Relaxed structures from a DFT study of H on N's site at the threading edge (a-type) dislocation in AlN (P63mc)

They can include metastable forms and reference structures, such as a clean host or a free molecule. Learned potentials proposed many of the starting structures, and made any amorphous part.

The defect in the dipole's cell (Al340HN339, charge -2), relaxed in r2SCAN:
680
Lattice="26.4386 0 -0.0002 1.6211 26.9622 -0.0001 0 0 9.9566" pbc="T T T"
Al 20.08 21.6 0.015
N 6.078 8.871 1.848
N 8.926 9.11 1.828
N 23.34 19.093 1.836
N 24.389 21.923 1.838
N 18.976 0.116 1.902
N 22.237 0.126 1.899
N 15.67 0.277 1.905
N 25.563 0.306 1.893
N 2.44 0.491 1.895
N 12.351 0.479 1.9
N 5.749 0.666 1.901
N 9.036 0.713 1.906
N 17.403 2.839 1.901
N 20.614 2.788 1.897
N 23.834 2.836 1.897
N 0.672 2.985 1.896
N 14.139 2.991 1.906
N 3.983 3.17 1.9
N 10.811 3.216 1.897
N 7.355 3.392 1.911
N 19.066 5.491 1.895
N 22.205 5.48 1.893
N 15.927 5.585 1.898
N 25.369 5.554 1.895
N 2.132 5.712 1.898
N 12.77 5.759 1.891
N 5.368 5.951 1.905
N 8.544 6.444 1.894
N 17.615 8.248 1.888
N 20.65 8.182 1.886
N 23.693 8.211 1.885
N 26.719 8.335 1.885
N 14.609 8.394 1.891
N 3.247 8.547 1.88
N 11.653 8.578 1.885
N 19.173 10.928 1.878
N 22.151 10.899 1.876
N 25.119 10.998 1.878
N 16.22 11.072 1.883
N 1.613 11.197 1.879
N 13.295 11.268 1.885
N 4.506 11.463 1.871
N 10.449 11.591 1.868
N 7.429 11.67 1.859
N 20.667 13.598 1.86
N 17.743 13.742 1.872
N 23.606 13.655 1.866
N 26.523 13.856 1.874
N 14.832 13.959 1.881
N 2.994 14.098 1.876
N 11.935 14.198 1.878
N 5.939 14.284 1.873
N 8.949 14.31 1.874
N 22.112 16.301 1.853
N 19.251 16.395 1.859
N 25.003 16.498 1.858
N 16.361 16.64 1.87
N 1.476 16.747 1.873
N 13.438 16.847 1.878
N 4.437 16.924 1.877
N 7.445 16.999 1.879
N 10.458 16.972 1.88
N 18.036 19.273 1.868
N 26.297 19.382 1.862
N 15.032 19.498 1.875
N 2.865 19.556 1.877
N 12.015 19.629 1.884
N 5.909 19.662 1.882
N 8.967 19.687 1.884
N 20.04 21.79 1.879
N 16.852 22.053 1.88
N 27.561 22.128 1.876
N 13.695 22.243 1.89
N 4.275 22.271 1.885
N 10.558 22.341 1.891
N 7.422 22.352 1.889
N 22.247 24.33 1.903
N 18.814 24.527 1.906
N 25.658 24.597 1.886
N 2.526 24.795 1.888
N 15.492 24.756 1.896
N 5.784 24.947 1.893
N 12.225 24.95 1.897
N 9.011 25.018 1.897
H 20.699 18.776 1.978
Al 24.922 18.28 2.45
Al 19 1.918 2.478
Al 22.223 1.931 2.476
Al 15.745 2.061 2.484
Al 25.501 2.09 2.477
Al 12.455 2.245 2.49
Al 2.365 2.274 2.478
Al 5.705 2.469 2.478
Al 9.052 2.534 2.482
Al 17.475 4.634 2.484
Al 20.63 4.584 2.481
Al 23.799 4.632 2.48
Al 0.569 4.77 2.481
Al 14.318 4.775 2.492
Al 3.815 4.954 2.48
Al 7.156 5.212 2.475
Al 19.113 7.286 2.484
Al 22.179 7.275 2.483
Al 25.245 7.348 2.484
Al 16.066 7.382 2.489
Al 1.846 7.497 2.486
Al 13.053 7.545 2.498
Al 4.809 7.709 2.484
Al 10.058 7.822 2.5
Al 7.583 8.051 2.461
Al 17.657 10.042 2.483
Al 20.654 9.973 2.481
Al 23.661 10.003 2.481
Al 26.644 10.131 2.482
Al 14.696 10.195 2.486
Al 3.147 10.341 2.48
Al 11.758 10.402 2.48
Al 6.032 10.626 2.478
Al 8.919 10.794 2.477
Al 19.169 12.713 2.477
Al 22.148 12.681 2.475
Al 25.116 12.787 2.476
Al 16.23 12.871 2.479
Al 1.607 12.994 2.478
Al 13.312 13.078 2.479
Al 4.517 13.241 2.48
Al 10.42 13.346 2.485
Al 7.448 13.413 2.483
Al 20.654 15.361 2.464
Al 23.61 15.43 2.465
Al 17.736 15.535 2.466
Al 26.524 15.651 2.473
Al 14.844 15.768 2.477
Al 3.003 15.888 2.477
Al 11.923 15.979 2.482
Al 5.957 16.054 2.482
Al 8.948 16.082 2.483
Al 22.049 18.009 2.53
Al 19.281 18.127 2.543
Al 1.411 18.54 2.47
Al 16.459 18.452 2.46
Al 13.497 18.64 2.477
Al 4.411 18.707 2.477
Al 7.445 18.78 2.48
Al 10.482 18.756 2.481
Al 23.117 20.779 2.538
Al 18.418 21.07 2.463
Al 26.053 21.159 2.462
Al 2.734 21.339 2.47
Al 15.241 21.282 2.473
Al 5.866 21.448 2.475
Al 12.11 21.416 2.477
Al 8.99 21.473 2.477
Al 20.428 23.478 2.473
Al 24.024 23.677 2.455
Al 17.103 23.814 2.471
Al 27.36 23.899 2.464
Al 13.825 24.025 2.474
Al 4.187 24.054 2.47
Al 7.412 24.142 2.474
Al 10.607 24.131 2.476
Al 22.215 26.163 2.47
Al 18.911 26.3 2.48
Al 25.558 26.375 2.469
Al 15.596 26.528 2.48
Al 2.442 26.572 2.472
Al 5.747 26.738 2.474
Al 12.275 26.743 2.477
Al 9.022 26.818 2.475
Al 11.293 4.856 2.587
N 7.535 8.02 4.322
N 8.911 10.772 4.33
N 20.655 15.334 4.335
N 23.629 15.402 4.341
N 17.715 15.496 4.347
N 24.996 18.227 4.321
N 16.41 18.411 4.346
N 23.19 20.768 4.309
N 18.242 21.061 4.341
N 18.999 1.948 4.39
N 22.23 1.959 4.386
N 15.74 2.093 4.392
N 25.506 2.122 4.383
N 2.366 2.305 4.386
N 12.437 2.293 4.395
N 5.707 2.498 4.395
N 9.054 2.568 4.403
N 17.474 4.648 4.386
N 20.632 4.597 4.383
N 23.801 4.647 4.382
N 0.565 4.787 4.382
N 14.306 4.795 4.388
N 3.805 4.969 4.385
N 11.157 4.976 4.365
N 7.141 5.219 4.395
N 19.114 7.282 4.377
N 22.179 7.273 4.375
N 25.241 7.344 4.374
N 16.068 7.373 4.379
N 1.831 7.486 4.371
N 13.067 7.527 4.376
N 4.775 7.684 4.363
N 10.088 7.736 4.372
N 17.65 10.024 4.371
N 20.653 9.959 4.369
N 23.666 9.988 4.368
N 26.653 10.112 4.369
N 14.687 10.171 4.374
N 3.156 10.318 4.368
N 11.749 10.369 4.376
N 6.032 10.609 4.35
N 19.16 12.689 4.361
N 22.154 12.66 4.36
N 16.21 12.84 4.367
N 25.133 12.762 4.361
N 1.63 12.965 4.366
N 13.292 13.047 4.373
N 4.533 13.221 4.363
N 10.404 13.323 4.36
N 7.453 13.395 4.355
N 26.555 15.613 4.36
N 14.82 15.734 4.369
N 3.025 15.865 4.365
N 5.967 16.038 4.364
N 11.904 15.955 4.368
N 8.943 16.067 4.366
N 22.066 18.027 4.371
N 19.287 18.122 4.39
N 1.446 18.519 4.36
N 13.468 18.62 4.369
N 4.426 18.696 4.368
N 10.471 18.745 4.372
N 7.447 18.773 4.371
N 26.105 21.16 4.363
N 2.753 21.343 4.373
N 15.19 21.279 4.378
N 12.092 21.418 4.379
N 5.871 21.452 4.377
N 8.985 21.477 4.379
N 20.475 23.555 4.39
N 24.045 23.709 4.373
N 17.084 23.866 4.388
N 27.37 23.927 4.377
N 4.192 24.076 4.381
N 10.601 24.147 4.385
N 13.81 24.052 4.387
N 7.412 24.159 4.384
N 22.224 26.206 4.392
N 18.91 26.34 4.393
N 25.568 26.418 4.38
N 2.448 26.607 4.382
N 15.583 26.574 4.39
N 5.751 26.767 4.387
N 9.021 26.843 4.39
N 12.266 26.776 4.392
Al 5.346 5.959 4.949
Al 8.513 6.513 4.934
Al 8.91 9.062 4.947
Al 23.459 19.087 4.914
Al 17.968 19.304 4.942
Al 24.405 21.922 4.932
Al 18.969 0.121 4.962
Al 22.229 0.138 4.957
Al 15.683 0.282 4.968
Al 25.557 0.33 4.961
Al 2.436 0.517 4.964
Al 12.359 0.505 4.967
Al 5.75 0.687 4.964
Al 9.04 0.728 4.965
Al 17.405 2.845 4.966
Al 20.612 2.793 4.964
Al 23.831 2.849 4.962
Al 0.667 3.004 4.963
Al 14.146 3.003 4.963
Al 3.977 3.192 4.962
Al 10.819 3.268 4.957
Al 7.352 3.411 4.961
Al 19.068 5.491 4.968
Al 22.203 5.483 4.966
Al 15.931 5.584 4.967
Al 25.362 5.56 4.963
Al 2.119 5.718 4.96
Al 12.749 5.755 4.952
Al 17.615 8.239 4.971
Al 20.649 8.178 4.969
Al 23.691 8.206 4.969
Al 26.715 8.326 4.969
Al 14.611 8.382 4.974
Al 3.239 8.528 4.969
Al 11.643 8.549 4.969
Al 6.071 8.85 4.958
Al 19.167 10.918 4.97
Al 22.151 10.891 4.969
Al 25.125 10.985 4.968
Al 16.211 11.057 4.971
Al 1.624 11.178 4.968
Al 13.285 11.247 4.971
Al 4.517 11.446 4.967
Al 7.436 11.646 4.965
Al 10.429 11.561 4.969
Al 20.663 13.592 4.967
Al 23.615 13.644 4.964
Al 17.728 13.729 4.965
Al 26.54 13.833 4.965
Al 14.82 13.94 4.967
Al 3.01 14.08 4.967
Al 11.92 14.177 4.971
Al 5.951 14.268 4.968
Al 8.947 14.297 4.968
Al 22.113 16.282 4.952
Al 19.239 16.367 4.955
Al 25.021 16.474 4.958
Al 16.356 16.629 4.96
Al 1.489 16.73 4.962
Al 13.431 16.832 4.969
Al 4.447 16.912 4.968
Al 7.449 16.991 4.97
Al 10.457 16.962 4.971
Al 26.319 19.368 4.95
Al 15.027 19.487 4.965
Al 2.873 19.551 4.965
Al 12.016 19.624 4.971
Al 5.913 19.66 4.969
Al 8.97 19.684 4.971
Al 20.049 21.636 5.012
Al 16.846 22.071 4.971
Al 27.566 22.14 4.96
Al 13.7 22.248 4.97
Al 4.276 22.282 4.966
Al 10.562 22.346 4.97
Al 7.424 22.359 4.968
Al 22.198 24.333 4.953
Al 18.853 24.499 4.978
Al 25.64 24.622 4.956
Al 2.518 24.819 4.962
Al 15.51 24.774 4.969
Al 5.784 24.966 4.965
Al 9.016 25.03 4.967
Al 12.234 24.962 4.968
Al 20.731 19.203 5.125
N 6.078 8.871 6.826
N 8.925 9.11 6.806
N 4.507 11.462 6.85
N 10.448 11.591 6.846
N 7.429 11.669 6.837
N 20.667 13.59 6.844
N 23.62 13.633 6.843
N 22.145 16.218 6.804
N 19.229 16.329 6.814
N 25.026 16.477 6.844
N 23.508 19.039 6.766
N 17.928 19.288 6.815
N 26.349 19.377 6.843
N 19.899 21.9 6.844
N 24.417 21.923 6.823
N 18.976 0.123 6.881
N 22.237 0.128 6.877
N 15.664 0.291 6.882
N 25.563 0.306 6.872
N 2.44 0.492 6.873
N 12.349 0.483 6.878
N 5.749 0.667 6.879
N 9.035 0.714 6.885
N 17.403 2.841 6.88
N 20.615 2.79 6.875
N 23.834 2.836 6.875
N 0.672 2.984 6.875
N 14.136 2.996 6.884
N 3.983 3.17 6.878
N 10.81 3.217 6.876
N 7.354 3.392 6.889
N 19.066 5.491 6.873
N 22.206 5.48 6.871
N 15.927 5.585 6.877
N 25.369 5.553 6.873
N 2.133 5.711 6.876
N 12.768 5.76 6.869
N 5.369 5.95 6.883
N 8.544 6.444 6.872
N 17.615 8.246 6.867
N 20.65 8.181 6.864
N 23.694 8.209 6.864
N 26.72 8.332 6.863
N 14.608 8.392 6.869
N 3.248 8.545 6.858
N 11.653 8.578 6.863
N 19.171 10.924 6.856
N 22.152 10.894 6.854
N 25.123 10.989 6.855
N 16.217 11.067 6.861
N 1.616 11.193 6.857
N 13.294 11.266 6.863
N 17.733 13.729 6.85
N 26.532 13.845 6.852
N 14.829 13.955 6.859
N 2.998 14.096 6.854
N 11.933 14.196 6.856
N 5.941 14.283 6.851
N 8.949 14.31 6.852
N 16.354 16.636 6.854
N 1.489 16.743 6.852
N 13.431 16.845 6.857
N 4.443 16.924 6.855
N 7.446 16.999 6.857
N 10.456 16.971 6.858
N 15 19.495 6.855
N 2.885 19.558 6.853
N 12.003 19.63 6.861
N 5.915 19.663 6.86
N 8.966 19.688 6.862
N 16.816 22.065 6.862
N 27.572 22.131 6.855
N 13.683 22.246 6.867
N 4.279 22.273 6.863
N 10.554 22.343 6.869
N 7.422 22.353 6.867
N 22.242 24.333 6.883
N 18.796 24.57 6.886
N 25.657 24.597 6.866
N 2.526 24.796 6.867
N 15.487 24.763 6.875
N 5.785 24.948 6.871
N 9.011 25.019 6.875
N 12.223 24.952 6.876
N 20.758 18.969 7.037
Al 7.583 8.051 7.44
Al 20.658 15.361 7.45
Al 22.171 17.948 7.4
Al 19.219 18.1 7.387
Al 18.371 21.068 7.438
Al 26.072 21.153 7.441
Al 2.741 21.339 7.448
Al 15.221 21.281 7.45
Al 24.018 23.669 7.435
Al 17.101 23.82 7.446
Al 27.361 23.899 7.442
Al 4.188 24.055 7.449
Al 22.215 26.165 7.447
Al 25.557 26.375 7.448
Al 19.001 1.923 7.457
Al 22.224 1.932 7.454
Al 15.742 2.068 7.463
Al 25.501 2.09 7.455
Al 12.454 2.247 7.468
Al 2.366 2.274 7.456
Al 5.705 2.469 7.456
Al 9.052 2.534 7.461
Al 17.475 4.636 7.463
Al 20.631 4.585 7.459
Al 23.799 4.631 7.458
Al 0.569 4.769 7.459
Al 14.316 4.777 7.47
Al 3.816 4.954 7.458
Al 7.156 5.212 7.454
Al 19.113 7.286 7.462
Al 22.179 7.274 7.461
Al 25.246 7.346 7.462
Al 16.065 7.382 7.467
Al 1.847 7.496 7.464
Al 13.052 7.545 7.477
Al 4.809 7.708 7.462
Al 10.057 7.822 7.478
Al 17.656 10.04 7.462
Al 20.653 9.972 7.459
Al 23.662 10 7.459
Al 26.648 10.126 7.46
Al 14.694 10.192 7.465
Al 3.149 10.338 7.459
Al 11.757 10.401 7.458
Al 6.033 10.626 7.456
Al 8.918 10.794 7.455
Al 19.167 12.71 7.455
Al 22.151 12.676 7.453
Al 25.125 12.774 7.456
Al 16.223 12.864 7.459
Al 1.614 12.988 7.457
Al 13.309 13.076 7.458
Al 4.52 13.239 7.458
Al 10.419 13.345 7.463
Al 7.449 13.412 7.461
Al 23.634 15.399 7.454
Al 17.725 15.518 7.457
Al 26.544 15.636 7.452
Al 14.836 15.765 7.454
Al 3.012 15.884 7.456
Al 11.919 15.977 7.461
Al 5.96 16.052 7.46
Al 8.948 16.08 7.462
Al 24.999 18.257 7.459
Al 1.444 18.537 7.45
Al 16.423 18.453 7.458
Al 13.478 18.638 7.458
Al 4.422 18.707 7.456
Al 7.447 18.779 7.459
Al 10.476 18.755 7.46
Al 23.18 20.701 7.45
Al 5.868 21.448 7.453
Al 12.103 21.417 7.455
Al 8.988 21.474 7.456
Al 20.394 23.511 7.466
Al 13.822 24.027 7.451
Al 7.412 24.143 7.453
Al 10.606 24.132 7.454
Al 18.903 26.325 7.461
Al 15.594 26.534 7.458
Al 2.442 26.573 7.451
Al 5.747 26.738 7.452
Al 12.274 26.745 7.456
Al 9.021 26.819 7.454
Al 11.292 4.857 7.565
Al 20.745 19.313 9.061
N 23.165 20.751 9.227
N 11.157 4.976 9.344
N 1.831 7.486 9.349
N 4.775 7.684 9.342
N 7.535 8.02 9.3
N 20.653 9.959 9.348
N 23.666 9.989 9.347
N 26.653 10.112 9.348
N 3.155 10.318 9.347
N 6.032 10.609 9.329
N 8.911 10.772 9.309
N 19.161 12.69 9.339
N 22.154 12.66 9.337
N 16.212 12.842 9.347
N 25.133 12.762 9.343
N 1.629 12.966 9.346
N 4.533 13.221 9.341
N 10.404 13.323 9.339
N 7.453 13.395 9.333
N 20.656 15.345 9.328
N 23.623 15.401 9.335
N 17.725 15.502 9.342
N 26.554 15.614 9.339
N 14.82 15.733 9.346
N 3.023 15.865 9.344
N 5.967 16.039 9.343
N 11.905 15.955 9.347
N 8.943 16.067 9.344
N 22.111 18 9.263
N 19.256 18.113 9.256
N 24.979 18.241 9.342
N 1.443 18.521 9.342
N 4.425 18.697 9.348
N 18.251 21.043 9.341
N 26.093 21.162 9.342
N 18.999 1.948 9.368
N 22.23 1.959 9.365
N 15.74 2.094 9.371
N 25.505 2.121 9.361
N 2.366 2.305 9.364
N 12.437 2.293 9.373
N 5.706 2.498 9.373
N 9.054 2.568 9.381
N 17.474 4.648 9.364
N 20.632 4.597 9.362
N 23.801 4.646 9.36
N 0.565 4.787 9.36
N 14.306 4.795 9.367
N 3.805 4.969 9.363
N 7.141 5.219 9.373
N 19.114 7.282 9.356
N 22.179 7.273 9.354
N 25.241 7.344 9.352
N 16.068 7.373 9.357
N 13.067 7.528 9.355
N 10.088 7.736 9.351
N 17.65 10.024 9.35
N 14.688 10.172 9.353
N 11.75 10.369 9.354
N 13.292 13.047 9.352
N 16.418 18.418 9.353
N 13.469 18.62 9.351
N 10.471 18.745 9.352
N 7.446 18.773 9.35
N 2.749 21.342 9.352
N 15.189 21.281 9.356
N 12.091 21.418 9.359
N 5.87 21.452 9.356
N 8.985 21.477 9.357
N 20.473 23.552 9.387
N 24.038 23.703 9.351
N 17.086 23.861 9.365
N 27.368 23.926 9.355
N 4.191 24.076 9.359
N 10.601 24.147 9.363
N 13.81 24.052 9.366
N 7.412 24.159 9.362
N 22.223 26.207 9.37
N 18.91 26.343 9.377
N 25.566 26.415 9.359
N 2.447 26.607 9.36
N 15.584 26.574 9.37
N 5.751 26.766 9.365
N 9.021 26.843 9.369
N 12.266 26.776 9.371
Al 18.97 0.121 9.941
Al 22.228 0.138 9.936
Al 15.682 0.283 9.948
Al 25.555 0.329 9.939
Al 2.436 0.517 9.942
Al 12.36 0.504 9.945
Al 5.75 0.687 9.943
Al 9.04 0.727 9.943
Al 17.405 2.845 9.945
Al 20.612 2.794 9.943
Al 23.83 2.849 9.94
Al 0.666 3.004 9.941
Al 14.146 3.003 9.942
Al 3.977 3.192 9.941
Al 10.819 3.268 9.935
Al 7.352 3.411 9.939
Al 19.068 5.491 9.946
Al 22.203 5.483 9.944
Al 15.931 5.584 9.945
Al 25.362 5.56 9.942
Al 2.119 5.718 9.938
Al 12.749 5.755 9.931
Al 5.345 5.959 9.928
Al 8.513 6.513 9.912
Al 17.615 8.24 9.949
Al 20.649 8.178 9.948
Al 23.691 8.207 9.947
Al 26.715 8.326 9.947
Al 3.239 8.528 9.948
Al 11.643 8.549 9.947
Al 6.071 8.85 9.937
Al 8.91 9.062 9.925
Al 19.168 10.92 9.948
Al 22.151 10.893 9.947
Al 25.125 10.985 9.948
Al 16.212 11.058 9.95
Al 1.623 11.179 9.947
Al 13.286 11.247 9.949
Al 4.517 11.446 9.945
Al 7.436 11.646 9.944
Al 10.43 11.562 9.948
Al 20.663 13.598 9.939
Al 23.612 13.644 9.944
Al 17.733 13.734 9.944
Al 26.538 13.835 9.945
Al 14.821 13.94 9.946
Al 3.009 14.08 9.946
Al 11.92 14.177 9.95
Al 5.951 14.268 9.947
Al 8.947 14.297 9.947
Al 22.109 16.315 9.93
Al 19.25 16.415 9.923
Al 25.016 16.477 9.935
Al 16.357 16.629 9.936
Al 1.487 16.731 9.942
Al 13.433 16.832 9.948
Al 4.446 16.912 9.947
Al 7.449 16.991 9.949
Al 10.457 16.962 9.95
Al 23.394 19.091 9.916
Al 18.021 19.278 9.934
Al 26.312 19.375 9.93
Al 15.032 19.491 9.944
Al 2.87 19.552 9.945
Al 5.912 19.66 9.949
Al 8.97 19.685 9.95
Al 24.373 21.907 9.891
Al 16.85 22.062 9.943
Al 27.559 22.139 9.938
Al 13.701 22.248 9.948
Al 4.273 22.281 9.944
Al 10.562 22.346 9.948
Al 7.424 22.359 9.947
Al 22.2 24.335 9.929
Al 25.637 24.617 9.931
Al 2.517 24.818 9.94
Al 15.512 24.771 9.945
Al 5.783 24.965 9.944
Al 9.016 25.03 9.945
Al 12.234 24.962 9.946
Al 14.611 8.382 9.952
Al 12.017 19.624 9.95
Al 18.852 24.497 9.95
